Task: estimate the optB88-vdW//r2SCAN+rVV10 result for an inhibitor layer of butanethiol (bound by BuSH → C4H9S* + H*) on bare CoSi2(111), ending in a Si-Co-Si trilayer (1.10 nm² cell) (remark: r2SCAN+rVV10 missed its lab check on layers' densities and losses).
Answer: saturation coverage (until sites run out or further molecules gain over 1.1 eV less than the first) 4.6 molecules per nm²

Q: What does r2SCAN+rVV10 give for an inhibitor layer of acetylacetone (enol) (bound by Hacac → C5H7O2* + ½ H2) on bare TiN(100) (1.78 nm² cell) (remark: this method missed its lab check on layers' densities and losses; its electronic state is in doubt)?
A: The saturation coverage (until sites run out or further molecules gain over 1.5 eV less than the first) is 3.4 molecules per nm².

Q: What does HSE06-D3(BJ)//r2SCAN+rVV10 give for an inhibitor layer of CF3COOH (bound by CF3COOH + OH* → C2O2F3* + H2O) on amorphous HfO2 with 6.7 OH/nm² (slab cell with a surface area of 1.19 nm²) (remark: r2SCAN+rVV10 missed its lab check on layers' densities and losses; one patch of a glass that a learned potential made)?
A: The saturation coverage (until sites run out or further molecules gain over 1.0 eV less than the first) is 4.2 molecules per nm².

Q: What does HSE06-D3(BJ)//r2SCAN+rVV10 give for an inhibitor layer of hexamethyldisilazane (bound by SiMe3(NHSiMe3) + H* → SiC3H9* + SiC3H11N) on amorphous Al2O3 with 7.2 OH/nm² (slab cell with a surface area of 1.11 nm²) (remark: r2SCAN+rVV10 missed its lab check on layers' densities and losses; one patch of a glass that a learned potential made; the slab has a lower form; this layer may not form)?
A: The saturation coverage (until sites run out or further molecules gain over 0.5 eV less than the first) is 2.7 molecules per nm².